DFT results

MgTi2CN2 (P-3m1) | DFT-r2SCAN | formation energy per atom: -1.36 eV atom⁻¹
IrPt2Te6 (P-3m1, trigonal), treated as non-magnetic | r²SCAN+rVV10 | formation energy per atom: -0.40 eV atom⁻¹
MoNbTi2 (Immm, orthorhombic) | DFT-r2SCAN | formation energy per atom: -0.06 eV atom⁻¹
Ag2Pd5Si3 (P4/mmm, tetragonal) | DFT-r2SCAN | formation energy per atom: -0.37 eV atom⁻¹
SiY3 (Pnma, orthorhombic) | DFT-r2SCAN | formation energy per atom: -0.50 eV atom⁻¹
FeMo2O8Rb (P-3, trigonal) | r²SCAN+U | formation energy per atom: -1.99 eV atom⁻¹
CuO3Ti (Cc, monoclinic) | r²SCAN+U | formation energy per atom: -2.23 eV atom⁻¹
BiCdFeO6Sr (P2_1, monoclinic) | r²SCAN+U | formation energy per atom: -1.74 eV atom⁻¹
Fe2Nb4O13 (C2/m, monoclinic) | DFT-r2SCAN | formation energy per atom: -2.54 eV atom⁻¹
Al4GeO8 (Cmm2, orthorhombic) | DFT-HSE06 | formation energy per atom: -2.76 eV atom⁻¹
LiMo2N4V (Pnnm, orthorhombic) | DFT-r2SCAN | formation energy per atom: -0.95 eV atom⁻¹
Co2IrO4 (P-4m2, tetragonal) | r²SCAN+U | formation energy per atom: -1.05 eV atom⁻¹
Hg2Ni2O7 (Fd-3m) | DFT-r2SCAN | formation energy per atom: -0.49 eV atom⁻¹
AgBa2O5Ta (Pnna, orthorhombic) | DFT-r2SCAN | formation energy per atom: -2.72 eV atom⁻¹
CoZn (C222_1, orthorhombic) | DFT-r2SCAN | formation energy per atom: -0.03 eV atom⁻¹
AlNbTi4 (Cmmm, orthorhombic) | DFT-r2SCAN | formation energy per atom: -0.16 eV atom⁻¹
CuScSe3Sr (Cmcm, orthorhombic) | r²SCAN+rVV10 | formation energy per atom: -1.71 eV atom⁻¹
As2Ga3Sb (Cc, monoclinic) | r²SCAN+rVV10 | formation energy per atom: -0.34 eV atom⁻¹
Be2Se3Zn (I-4m2, tetragonal) | r²SCAN+rVV10 | formation energy per atom: -0.88 eV atom⁻¹
FeNi6O7 (Amm2, orthorhombic) | r²SCAN+U | formation energy per atom: -1.25 eV atom⁻¹
IrNi3O5 (Pmn2_1, orthorhombic) | r²SCAN+U | formation energy per atom: -1.12 eV atom⁻¹
NbSb2Th2Zr (Immm, orthorhombic) | DFT-r2SCAN | formation energy per atom: -0.70 eV atom⁻¹
O7Ta2Zr (P2_1/c, monoclinic) | r²SCAN+rVV10 | formation energy per atom: -3.32 eV atom⁻¹
AsCo2Ni (Cmcm, orthorhombic) | DFT-r2SCAN | formation energy per atom: -0.05 eV atom⁻¹